Simulation summary

Within DFT (r2SCAN), rock-salt dysprosium arsenide is found to have a Bader partial charge averaged over Dy sites of 1.73 e and a Bader partial charge averaged over As sites of -1.73 e. Within DFT (r2SCAN), triclinic Ag₂Y₁₃ (space group No. 2) is found to have a Bader partial charge averaged over Y sites of 0.36 e and a Bader partial charge averaged over Ag sites of -2.29 e. Within DFT (r2SCAN), monoclinic Hg₂AuNa₈ (space group No. 12) is found to have a Bader partial charge averaged over Na sites of 0.71 e, a Bader partial charge averaged over Au sites of -2.01 e and a Bader partial charge averaged over Hg sites of -1.84 e. triclinic C₂₈H₂₂CuN₄O₆ (space group No. 2) was studied in r2SCAN+rVV10, where its Bader partial charge averaged over N sites equals -1.32 e, its Bader partial charge averaged over H sites equals 0.09 e, its Bader partial charge averaged over Cu sites equals 1.22 e, its Bader partial charge averaged over C sites equals 0.33 e and its Bader partial charge averaged over O sites equals -1.19 e. orthorhombic PdLi₂O₂ (space group No. 71) was studied in DFT (r2SCAN), where its Bader partial charge averaged over Li sites equals 0.89 e, its Bader partial charge averaged over Pd sites equals 0.72 e and its Bader partial charge averaged over O sites equals -1.25 e. Within DFT (r2SCAN), trigonal ZnCuSb₂ (space group No. 164) is found to have a Bader partial charge averaged over Cu sites of -0.04 e, a Bader partial charge averaged over Zn sites of 0.24 e and a Bader partial charge averaged over Sb sites of -0.10 e. Within DFT (r2SCAN), EuAgSeF (space group P4/nmm) is found to have a Bader partial charge averaged over Ag sites of 0.22 e, a Bader partial charge averaged over Eu sites of 1.62 e, a Bader partial charge averaged over Se sites of -0.99 e and a Bader partial charge averaged over F sites of -0.85 e. Tl (space group Im-3m) was studied in DFT (r2SCAN), where its Bader partial charge averaged over Tl sites equals 0.00 e. Sc2Pd5Sn (space group Pbam) was studied in DFT (r2SCAN), where its Bader partial charge averaged over Sc sites equals 1.67 e, its Bader partial charge averaged over Pd sites equals -0.73 e and its Bader partial charge averaged over Sn sites equals 0.32 e. Within r2SCAN+rVV10, triclinic C₁₁H₁₄AuCl₄NOS (space group No. 2) is found to have a Bader partial charge averaged over Cl sites of -0.42 e. Ti4Co3Ir (space group R-3m) was studied in DFT (r2SCAN), where its Bader partial charge averaged over Ti sites equals 1.39 e, its Bader partial charge averaged over Co sites equals -1.09 e and its Bader partial charge averaged over Ir sites equals -2.29 e. Within DFT (r2SCAN), tetragonal Sn₂Pt₉Mg (space group No. 123) is found to have a Bader partial charge averaged over Mg sites of 1.66 e, a Bader partial charge averaged over Pt sites of -0.46 e and a Bader partial charge averaged over Sn sites of 1.24 e.